Computed values

Calculations on interstitial B in Ga3AlP4 (P-43m) (an ordered alloy, in the growth that favours it most, with chemical potentials relative to the elements of -0.2 eV for B) with r2SCAN with HSE06 band edges (remark: a lower state may be missing; not checked against measurements) yield a formation energy with Fermi level at valence band top (charge +3) of 2.75 eV, a formation energy with Fermi level at valence band top (charge +2) of 2.94 eV, a formation energy with Fermi level at valence band top (charge +1) of 3.05 eV, a formation energy with Fermi level at valence band top (charge 0) of 4.56 eV, a formation energy with Fermi level at valence band top (charge -1) of 6.14 eV and a formation energy with Fermi level at valence band top (charge -2) of 8.57 eV.
Calculations on Al on Hf's site next to Al on Hf's site in monoclinic HfO2 (P21/c) (in its lowest form at each charge) with r2SCAN (remark: not checked against measurements) yield a relaxation volume (charge 0) of -8.1 Å³, a slope of the formation energy with tensile biaxial strain in the (001) plane (charge 0) of 379 meV/% and a slope of the formation energy with tensile strain under uniaxial stress along [100] (charge 0) of 73 meV/%.
With r2SCAN, we obtain for a W–La defect pair (WHf–LaZr) in HZO (HfZrO4) (Pc, #7) (polar orthorhombic phase, Hf and Zr in alternate (001) planes, charge +1, atom: W with 7 O at 1.84 to 2.28 Å, part of the defect) a Bader charge of W (ground state) of 3.04 e.
Calculations on the decomposition of surface-bound CH3CH2CH2CH2 to surface-bound CH3CH2CH2CH and hydrogen adatom on Rh(100) with rev-vdW-DF2 (remark: this method missed its lab check) yield an activation barrier from the adsorbed reactant of 0.30 eV.